Calculated properties

formula  system  method  remark  binding energy relative to the solute's most stable bulk Ru site, negative when bound [eV]
interstitial C at the asymmetric 53° grain boundary (12 -10 -2 3)/(-4 -6 10 13) in hcp Ru  site ranked 50 of 123 from the most stable by a learned potential, 0.77 solute atoms per nm²  DFT (PBEsol)  not checked against measurements  -0.47